reaction of adsorbed RhCl₃ with adsorbed H to give adsorbed RhCl₂ and adsorbed HCl on Rh(111) pre-covered with 11.9 H atoms per nm², 1.01 nm² cell
functional: harmonic transition-state theory on rev-vdW-DF2
remark: this method missed its lab check on clean surfaces' barriers; the barrier may be too high, as the path starts above the reactants' lowest state; the barrier may be too low, as DFT didn't follow the whole path; DFT didn't follow the whole path; may be too fast, as any rise to the separated fragments isn't counted
log10 k_fwd (s⁻¹ per site, unit coverages) at 200 °C: -3.4
log10 k_fwd (s⁻¹ per site, unit coverages) at 300 °C: -0.5
log10 k_fwd (s⁻¹ per site, unit coverages) at 400 °C: 1.6

reaction Zr(CH3)2Cp2* → Zr(cyclo[CCHCHCHCH])(CH3)2(Cp)* + H* on Al-terminated D023-ZrAl3(110)
functional: harmonic transition-state theory on RPBE//rev-vdW-DF2
remark: the reactant is unbound in this method, so this means little
log10 of the forward rate coefficient in s⁻¹ at 200 °C: 2.2
log10 of the forward rate coefficient in s⁻¹ at 300 °C: 4.0
log10 of the forward rate coefficient in s⁻¹ at 400 °C: 5.3

reaction Cu(Me-amd)* → Cu(CH3NC(CH3)NCH2)* + H* on Al-terminated θ-CuAl2(001) precovered with 2.7 CH3CH(CH2)CH3 per nm², 1.46 nm² cell, Me-amd: N,N'-dimethylacetamidinate
functional: harmonic transition-state theory on r2SCAN+rVV10//rev-vdW-DF2
remark: the same calculation in rev-vdW-DF2 missed its lab check on clean surfaces' barriers; the surface itself rearranges; the layer rearranges into a higher form than its reference, and a lower one may exist; the search may have missed a lower arrangement of the layer; may be too fast, as any rise to the separated fragments isn't counted
log10 of the forward rate coefficient in s⁻¹ at 200 °C: 5.7
log10 of the forward rate coefficient in s⁻¹ at 300 °C: 6.8
log10 of the forward rate coefficient in s⁻¹ at 400 °C: 7.6
log10 of the reactive sticking coefficient at 300 °C, neglecting site blocking by the layer: 0.0

Co(TMEDA)Cl₂* + SiCl₃* → Co(TMEDA)Cl* + SiCl₄* on Co/Si-terminated CoSi₂(110), tmeda: tetramethylethylenediamine
functional: harmonic transition-state theory on rev-vdW-DF2
remark: this method missed its lab check on barriers; a lower minimum lies just before the saddle; only an estimate, as no saddle converged; further bonds break past the saddle
log10 k_fwd (s⁻¹ per site, unit coverages) at 200 °C: 9.4
log10 k_fwd (s⁻¹ per site, unit coverages) at 300 °C: 10.2
log10 k_fwd (s⁻¹ per site, unit coverages) at 400 °C: 10.7

the reaction OH* → H* + O* on Hf/N-terminated HfN(100)
functional: harmonic transition-state theory on r2SCAN+rVV10//rev-vdW-DF2
remark: the same calculation in rev-vdW-DF2 missed its lab check on barriers; the barrier may be too low, as DFT didn't follow the whole path
log10 of the forward rate coefficient in s⁻¹ at 200 °C: -3.3
log10 of the forward rate coefficient in s⁻¹ at 300 °C: -0.8
log10 of the forward rate coefficient in s⁻¹ at 400 °C: 1.0
log10(k_rev/s⁻¹) at 300 °C, per site at unit coverages: -1.2

the reaction SiHCl3* → SiCl3* + H* on Si-terminated tetragonal MoSi2(112) precovered with 19.4 Mo per nm², 1.24 nm² cell
functional: harmonic transition-state theory on rev-vdW-DF2
remark: this method missed its lab check on clean surfaces' barriers; an adsorbed state may be short-lived; it may split as it lands; the path may rise further; only an estimate, as no saddle converged; may be too fast, as any rise to the separated fragments isn't counted; further bonds break past the saddle
log10 of the forward rate coefficient in s⁻¹ at 200 °C: 9.2
log10 of the forward rate coefficient in s⁻¹ at 300 °C: 9.7
log10 of the forward rate coefficient in s⁻¹ at 400 °C: 10.1

surface reaction Ti(CH₃)Cl₃(ad) → Ti(CH₃)Cl₂(ad) + Cl(ad) on the Si termination of C54-TiSi₂(111) in the presence of 17.6 preadsorbed Ti atoms per nm², 1.36 nm² cell
functional: harmonic transition-state theory on rev-vdW-DF2
remark: this method missed its lab check on clean surfaces' barriers; the program warned about an electronic state; it may split as it lands; may be too fast, as any rise to the separated fragments isn't counted
log10 of the forward rate coefficient in s⁻¹ at 200 °C: 10.7
log10 of the forward rate coefficient in s⁻¹ at 300 °C: 11.1
log10 of the forward rate coefficient in s⁻¹ at 400 °C: 11.4

reaction Mo((CH3)3CN)2Cl2* → Mo((CH3)3CN)2Cl* + Cl* on Mo(110) precovered with 2.3 (CH3)3CN per nm², 1.75 nm² cell
functional: harmonic transition-state theory on optB88-vdW//rev-vdW-DF2
remark: the same calculation in rev-vdW-DF2 missed its lab check on clean surfaces' barriers; it may split as it lands; the saddle has no imaginary mode on a rigid slab; may be too fast, as any rise to the separated fragments isn't counted
log10 of the forward rate coefficient in s⁻¹ at 200 °C: 11.7
log10 of the forward rate coefficient in s⁻¹ at 300 °C: 11.9
log10 of the forward rate coefficient in s⁻¹ at 400 °C: 12.1

surface reaction CHCCHCHCCH₂C* + O* ⟶ CCH₂CCHCHCC* + OH* on the Ir(100) slab
functional: harmonic transition-state theory on RPBE//rev-vdW-DF2
log10 k_fwd (s⁻¹ per site, unit coverages) at 200 °C: -0.8
log10 k_fwd (s⁻¹ per site, unit coverages) at 300 °C: 1.7
log10 k_fwd (s⁻¹ per site, unit coverages) at 400 °C: 3.4
log10(k_rev/s⁻¹) at 300 °C, per site at unit coverages: 3.9

Si₂H₆* → SiH₃SiH₂* + H* on the Si-terminated MnP-type RhSi(011) surface (b < a < c setting) with 12.6 Si nm⁻² preadsorbed, 1.58 nm² cell
functional: harmonic transition-state theory on r2SCAN+rVV10//rev-vdW-DF2
remark: the same calculation in rev-vdW-DF2 missed its lab check on clean surfaces' barriers; the search may have missed a lower arrangement of the layer
log10 of the forward rate coefficient in s⁻¹ at 200 °C: 9.2
log10 of the forward rate coefficient in s⁻¹ at 300 °C: 9.6
log10 of the forward rate coefficient in s⁻¹ at 400 °C: 9.9
log10(k_rev/s⁻¹) at 300 °C, per site at unit coverages: 1.7
log10 of the probability of reaction per surface impingement from the gas at 300 °C: -2.0

elementary step Ru(CH₂CHCH₂)₂* + * → Ru(CH₂CHCH₂)(CH₂CCH₂)* + H* on Ru(0001)
functional: harmonic transition-state theory on RPBE//rev-vdW-DF2
log10 of the forward rate coefficient in s⁻¹ at 200 °C: 10.4
log10 of the forward rate coefficient in s⁻¹ at 300 °C: 10.9
log10 of the forward rate coefficient in s⁻¹ at 400 °C: 11.3
log10(k_rev/s⁻¹) at 300 °C, per site at unit coverages: 7.2

elementary step CH₃NCH₂* + * → CH₂NCH₂* + H* on Pt(111)
functional: harmonic transition-state theory on RPBE//rev-vdW-DF2
log10 of the forward rate coefficient in s⁻¹ at 200 °C: 6.6
log10 of the forward rate coefficient in s⁻¹ at 300 °C: 7.8
log10 of the forward rate coefficient in s⁻¹ at 400 °C: 8.6
log10(k_rev/s⁻¹) at 300 °C, per site at unit coverages: 7.4
log10 of the probability of reaction per surface impingement from the gas at 300 °C: -7.2

reaction Ni(tmeda)* → Ni* + tmeda* on Ni/Si-terminated NiSi(010) (axes b < a < c), tmeda: tetramethylethylenediamine
functional: harmonic transition-state theory on r2SCAN+rVV10//rev-vdW-DF2
remark: the same calculation in rev-vdW-DF2 missed its lab check on barriers
log10 of the forward rate coefficient in s⁻¹ at 200 °C: 5.6
log10 of the forward rate coefficient in s⁻¹ at 300 °C: 6.9
log10 of the forward rate coefficient in s⁻¹ at 400 °C: 7.9
log10(k_rev/s⁻¹) at 300 °C, per site at unit coverages: 9.7

the reaction SiH4* → SiH3* + H* on Si-terminated tetragonal WSi2(112) precovered with 4.8 CH3 per nm², 1.24 nm² cell
functional: harmonic transition-state theory on RPBE//rev-vdW-DF2
remark: the saddle is mainly another motion than the bond's breaking; the reactant is unbound in this method, so this means little
log10 of the forward rate coefficient in s⁻¹ at 200 °C: -3.7
log10 of the forward rate coefficient in s⁻¹ at 300 °C: -1.3
log10 of the forward rate coefficient in s⁻¹ at 400 °C: 0.5

B2* dissociation into 2 B* on the Co/Si-terminated CoSi(100) surface
functional: harmonic transition-state theory on r2SCAN+rVV10//rev-vdW-DF2
remark: the same calculation in rev-vdW-DF2 missed its lab check on barriers; the surface itself rearranges; the saddle has no imaginary mode on a rigid slab; the slab's lower magnetic state isn't used
log10 of the forward rate coefficient in s⁻¹ at 200 °C: -5.8
log10 of the forward rate coefficient in s⁻¹ at 300 °C: -2.5
log10 of the forward rate coefficient in s⁻¹ at 400 °C: -0.1

reaction Al(acac)* → Al* + acac* on Al-terminated Ni2Al3(10-11), acac: acetylacetonate
functional: harmonic transition-state theory on rev-vdW-DF2
remark: this method missed its lab check on barriers
log10 of the forward rate coefficient in s⁻¹ at 200 °C: 4.2
log10 of the forward rate coefficient in s⁻¹ at 300 °C: 5.8
log10 of the forward rate coefficient in s⁻¹ at 400 °C: 6.8
log10(k_rev/s⁻¹) at 300 °C, per site at unit coverages: 2.9

breakdown of CHCHC already adsorbed on Al-terminated NiAl(100) into C₂H₂* and adsorbed C
functional: harmonic transition-state theory on rev-vdW-DF2
remark: this method missed its lab check on barriers
log10 of the forward rate coefficient in s⁻¹ at 200 °C: 2.9
log10 of the forward rate coefficient in s⁻¹ at 300 °C: 4.6
log10 of the forward rate coefficient in s⁻¹ at 400 °C: 5.8
log10(k_rev/s⁻¹) at 300 °C, per site at unit coverages: -3.1

the reaction AlHCl* → AlCl* + H* on Al/Ru-terminated RuAl(110)
functional: harmonic transition-state theory on RPBE//rev-vdW-DF2
log10 of the forward rate coefficient in s⁻¹ at 200 °C: 12.0
log10 of the forward rate coefficient in s⁻¹ at 300 °C: 12.2
log10 of the forward rate coefficient in s⁻¹ at 400 °C: 12.4

SiCHCH₂* → CH₂CH* + Si* on Al/Cu-terminated η2-CuAl(001) (axes b < c < a)
functional: harmonic transition-state theory on optB88-vdW//rev-vdW-DF2
remark: the same calculation in rev-vdW-DF2 missed its lab check on barriers
log10 of the forward rate coefficient in s⁻¹ at 200 °C: 7.8
log10 of the forward rate coefficient in s⁻¹ at 300 °C: 8.7
log10 of the forward rate coefficient in s⁻¹ at 400 °C: 9.4
log10(k_rev/s⁻¹) at 300 °C, per site at unit coverages: 5.9

elementary step Al(CH₃)₂Cl* → Al(CH₃)₂* + Cl* on IrAl(110) (Al/Ir termination, CH₃ precoverage 7.8 nm⁻²), 1.02 nm² cell
functional: harmonic transition-state theory on rev-vdW-DF2
remark: this method missed its lab check on clean surfaces' barriers; the surface itself rearranges; the layer rearranges into a higher form than its reference, and a lower one may exist; may be too fast, as any rise to the separated fragments isn't counted
log10 of the forward rate coefficient in s⁻¹ at 200 °C: -15.4
log10 of the forward rate coefficient in s⁻¹ at 300 °C: -10.9
log10 of the forward rate coefficient in s⁻¹ at 400 °C: -7.8
log10 of the reactive sticking coefficient at 300 °C, neglecting site blocking by the layer: -23.5

bond scission in Ni(CH₂CHCH₂)₂* yielding Ni(CH₂CHCH₂)(CH₂CCH₂)* + H* on Si-terminated NiSi₂(111) after adsorption of an additional 15.6 Si atoms nm⁻², 1.15 nm² cell
functional: harmonic transition-state theory on RPBE//rev-vdW-DF2
remark: the barrier may be too low, as DFT didn't follow the whole path; may be too fast, as any rise to the separated fragments isn't counted
log10 of the forward rate coefficient in s⁻¹ at 200 °C: -1.6
log10 of the forward rate coefficient in s⁻¹ at 300 °C: 1.2
log10 of the forward rate coefficient in s⁻¹ at 400 °C: 3.2
log10 of the probability of reaction per surface impingement from the gas at 300 °C: -12.8